DFT results

Compound, System, Method, Remark, Mixing energy relative to isostructural Ga₂TeSe and Ga₂SSe sheets [meV per atom]
Ga₆Te₂SSe₃, two-dimensional (2D) nanosheet, HSEsol, doubtful: it includes the strain energy of another functional's geometry, -10.06